DFT results

Calculations on TaNbW2S8 [P-6m2, no. 187] with HSE06+D3(BJ) yield a mean density of states in a window of roughly ±0.4 eV centred on E_F of 0.299 states/eV per atom.

Calculations on Pd5AgZn4 [P4/mmm, no. 123] with r2SCAN+rVV10 yield a mean density of states in a window of roughly ±0.2 eV centred on E_F of 0.227 states/eV per atom.

With DFT (PBEsol), we obtain for the (110) facet of MgPtAgGa [F-43m, no. 216] (6.7 Å slab) a surface energy σ of 0.99 J/m².

Calculations on a slab cut parallel to the (001) plane of NdTeCl (approximately 8 Å thick, with S on the outermost Te sites) with MS0 yield a max. atomic spin moment m_s of 2.882 μB.